Formula & Symmetry & Functional & Formation energy from the elements [eV atom⁻¹] \\
\hline
NiTl & P6/mmm & LDA & 0.05 \\
Hg2ZrF6 & R3 & r²SCAN & -2.74 \\